DFT results

We ran ωB97M-V//r2SCAN+rVV10 on BF3 on dried a-SiO2, free OH density 1.4 × 10¹⁴ cm⁻², with strained, exposed Si (molecular adsorption, coverage 0.69 nm⁻²) (remark: the same calculation in r2SCAN+rVV10 missed its lab check; one small patch, and a learned potential made the glass; the surface is metastable, as it has a lower form; at best metastable, as a reacted form is lower in r2SCAN+rVV10) and found that its adsorption energy E_ads (negative = exothermic) is -0.75 eV.